SrCa2S3 (P-3m1, #164), cell parameters taken from SrCa2Se3 by HSE06 => theoretical band gap 3.63 eV
Fe2Co (C2/m) by HSE12s => theoretical band gap 0.00 eV
LaCuS2 (P3m1, #156) by optB88-vdW => theoretical band gap 1.67 eV
TiGaN2 (R3m, #160) by MS1 => theoretical band gap 0.00 eV